DFT results

Compound  Case  Functional  Remark  Result
α-cristobalite SiO2(101) with 4.9 F per nm² and adsorbed HCl  molecular adsorption, coverage 0.61 nm⁻²  RPA+rSE@PBEsol//r²SCAN+rVV10  not checked against measurements  ΔE_ads (negative means binding) -0.20 eV
CH3CH2CHCH2 on Ru(0001)  -  optB88-vdW//rev-vdW-DF2  the same calculation in rev-vdW-DF2 missed its lab check  binding energy to the surface (negative if bound) -1.46 eV; E_f (vs. CH4(g), H2(g)) 1.98 eV
HF adsorbed on Rh(111) precovered with 6.0 N per nm²  1.01 nm² cell  RPBE//rev-vdW-DF2  the same calculation in rev-vdW-DF2 missed its lab check on clean surfaces; the layer rearranges into a lower form than its reference  binding energy to the surface (negative if bound) 0.02 eV; change in E_ads with respect to the pristine surface (positive = less strongly bound) 0.07 eV
H2S on a GaN(0001) slab with NH2 on three out of four top Ga atoms and NH3 on the others  molecular adsorption, coverage 0.95 nm⁻²  ωB97M-V//r²SCAN+rVV10  not checked against measurements; the slab has an unscreened polarization field  ΔE_ads (negative means binding) -0.24 eV
Pt(MeCp)Me3 adsorbed on bare Si(100), with buckled dimers (p(2×2))  molecular adsorption, coverage 0.85 nm⁻²  HSE06-D3//r²SCAN+rVV10  the same calculation in r2SCAN+rVV10 missed its lab check; partly dissociated, with a bond stretched by over 18%; at best metastable, as a reacted form is lower in r2SCAN+rVV10  ΔE_ads (negative means binding) -1.97 eV
H2O adsorbed on Mo(110)  -  optB88-vdW//rev-vdW-DF2  the same calculation in rev-vdW-DF2 missed its lab check  binding energy to the surface (negative if bound) -0.69 eV
C2H2 adsorption complex on clean Cu(111)  molecular adsorption, coverage 1.14 nm⁻²  rev-vdW-DF2  the same calculation in r2SCAN+rVV10 missed its lab check  ΔE_ads (negative means binding) -1.47 eV
Sn(NMe2)4 adsorbed on hydroxylated anatase TiO2(001), with 4.7 terminal OH per nm²  molecular adsorption, coverage 0.78 nm⁻²  rev-vdW-DF2//r²SCAN+rVV10  not checked against measurements; the real surface's reconstruction is left out  ΔE_ads (negative means binding) -1.19 eV
clean β-Si3N4(0001) with an adsorbed N atom  coverage of 0.67 nm⁻²  HSE06-D3//r²SCAN+rVV10  not checked against measurements; the surface is metastable, as it has a lower form  ΔE_ads (negative means binding) -3.52 eV; adsorption energy relative to ½ N2 1.39 eV
Si(OEt)4 adsorbed on amorphous Al2O3 with 7.2 F per nm²  coverage 0.45 per nm², intact  ωB97M-V//r²SCAN+rVV10  not checked against measurements; one small patch, and a learned potential made the glass; the surface is metastable, as it has a lower form  ΔE_ads (negative means binding) -2.33 eV
EtOH adsorbed on aminated monoclinic HfO2(001), with 3.8 bridging NH2 and 3.8 bridging OH per nm²  coverage 0.95 per nm², intact  RPA+rSE@PBEsol//r²SCAN+rVV10  not checked against measurements; the surface is metastable, as it has a lower form  ΔE_ads (negative means binding) -1.10 eV
adsorbed cyclo-CH2CH2CH2CH2CH2CH2 on the (211) surface of iridium  -  rev-vdW-DF2  this method missed its lab check  binding energy to the surface (negative if bound) -0.83 eV; E_f (vs. CH4(g), H2(g)) 2.98 eV
HCl adsorbed on Si-terminated NiSi2(111)  -  RPBE//rev-vdW-DF2  the same calculation in rev-vdW-DF2 missed its lab check  binding energy to the surface (negative if bound) 0.01 eV
Ni(iPr-amd)2 adsorbed on Al/Ni-terminated NiAl(110) precovered with 0.6 iPr-amd per nm²  1.64 nm² cell, iPr-amd: N,N'-diisopropylacetamidinate  RPBE//rev-vdW-DF2  the same calculation in rev-vdW-DF2 missed its lab check on clean surfaces  binding energy to the surface (negative if bound) 0.78 eV
SiMe3(NHSiMe3) adsorbed on bare RuAl(110)  coverage 1.00 per nm², intact  rev-vdW-DF2  the same calculation in r2SCAN+rVV10 missed its lab check; at best metastable, as a reacted form is lower in r2SCAN+rVV10  ΔE_ads (negative means binding) -1.02 eV
H2O on the 2×1 reconstructed Ge(100) surface terminated by one H per dimer atom  molecular adsorption, coverage 0.78 nm⁻²  ωB97M-V//r²SCAN+rVV10  not checked against measurements  ΔE_ads (negative means binding) -0.27 eV
SiBr3CH3 adsorbed on Si-terminated TiSi(210) (axes b < c < a)  -  RPBE//rev-vdW-DF2  the same calculation in rev-vdW-DF2 missed its lab check  binding energy to the surface (negative if bound) 0.27 eV; formation energy ΔE_f with respect to gaseous CH4, SiH4, HBr and H2 -1.60 eV
surface-bound NbF4 on silicon-terminated NbSi2(10-12)  -  r²SCAN+rVV10//rev-vdW-DF2  the same calculation in rev-vdW-DF2 missed its lab check; some starts fell apart, so it may be short-lived  binding energy to the surface (negative if bound) -2.27 eV; formation energy (reference species: Nb(s), HF(g), H2(g)) -5.27 eV
SiH3F on (110)-oriented tetragonal MoSi2 with a mixed Mo/Si terminating layer  -  RPBE//rev-vdW-DF2  the same calculation in rev-vdW-DF2 missed its lab check  binding energy to the surface (negative if bound) -0.67 eV; reaction energy to form it from the gases HF, SiH4 and H2 -1.65 eV
CH3CCH on Co(0001)  -  rev-vdW-DF2  this method missed its lab check  binding energy to the surface (negative if bound) -2.81 eV; E_f (vs. CH4(g), H2(g)) 2.02 eV
SiCl2F2 adsorbed on Ni/Si-terminated NiSi(111)  -  RPBE//rev-vdW-DF2  the same calculation in rev-vdW-DF2 missed its lab check  binding energy to the surface (negative if bound) 0.18 eV; formation energy ΔE_f with respect to gaseous HF, SiH4, HCl and H2 -3.50 eV
AlEt3 adsorbed on a free sheet of graphene  coverage 0.77 per nm², intact  rev-vdW-DF2//r²SCAN+rVV10  not checked against measurements; counts from the monomer, though the vapour can be largely dimers  ΔE_ads (negative means binding) -0.68 eV
TiBr4 on hydroxylated monoclinic ZrO2(-111) with 4.5 bridging OH per nm²  molecular adsorption, coverage 0.75 nm⁻²  HSE06-D3//r²SCAN+rVV10  not checked against measurements; a bond of the surface opens  ΔE_ads (negative means binding) -3.41 eV
benzaldehyde adsorbed on bare Cu2O(111)  molecular adsorption, coverage 0.81 nm⁻²  RPBE-D3//r²SCAN+rVV10  -  ΔE_ads (negative means binding) -1.31 eV
TDMAHf on a bare tantalum (110) surface  molecular adsorption, coverage 0.81 nm⁻²  rev-vdW-DF2  the same calculation in r2SCAN+rVV10 missed its lab check  ΔE_ads (negative means binding) -2.89 eV
H2O adsorbed on fluorinated hexagonal La2O3(0001), with 15.0 F per nm²  molecular adsorption, coverage 0.83 nm⁻²  HSE06-D3//r²SCAN+rVV10  not checked against measurements; one of several forms of this termination; the surface is metastable, as it has a lower form; a bond of the surface opens  ΔE_ads (negative means binding) -0.76 eV
SiH3OC(CH3)(CHC(CH3)(O)) on the Si-terminated IrSi(011) surface (b < a < c)  -  r²SCAN+rVV10//rev-vdW-DF2  the same calculation in rev-vdW-DF2 missed its lab check; a lower, chelated state may have been missed  binding energy to the surface (negative if bound) -2.21 eV; formation energy ΔE_f with respect to gaseous CH4, H2O, SiH4 and H2 3.63 eV
adsorbed HF on clean InP(110)  molecular adsorption, coverage 0.68 nm⁻²  RPA+rSE@PBEsol//r²SCAN+rVV10  not checked against measurements  ΔE_ads (negative means binding) -0.58 eV
surface-bound NO on aluminum-terminated Al3Ta(110)  -  rev-vdW-DF2  this method missed its lab check  binding energy to the surface (negative if bound) -2.57 eV; reaction energy to form it from the gases NH3, H2O and H2 1.64 eV
SiCl4 adsorbate on Ru/Si-terminated RuSi(110) in the CsCl structure  -  rev-vdW-DF2  this method missed its lab check  binding energy to the surface (negative if bound) -0.42 eV; reaction energy to form it from the gases HCl, SiH4 and H2 -3.57 eV
silylating agent trimethylchlorosilane adsorbed on unpassivated tungsten (110)  molecular adsorption, coverage 0.88 nm⁻²  rev-vdW-DF2  the same calculation in r2SCAN+rVV10 missed its lab check; at best metastable, as a reacted form is lower in r2SCAN+rVV10  ΔE_ads (negative means binding) -0.67 eV
CH2F2/H/Si0.5Ge0.5(100)-(2×1) with 1 ML H, i.e. one H per surface dimer atom  molecular adsorption, coverage 0.82 nm⁻²  RPBE-D3//r²SCAN+rVV10  not checked against measurements; one random arrangement of the alloy  ΔE_ads (negative means binding) -0.14 eV